First-principles data

Formula	Case	Functional	Maximum eigenvalue of the atom's 3×3 on-site Hessian block (all other atoms frozen) [eV/Å²]	on-site force constant along the intermediate principal axis (all other atoms fixed) [eV/Å²]	on-site force constant along the softest direction (all other atoms fixed) [eV/Å²]
Si (elemental silicon)	pair made of C in an interstitial position and F in an interstitial position, charge 0, Cs symmetry, atom: the defect's C, with 3 Si as neighbours	DFT (r2SCAN)	28.9	25.0	4.63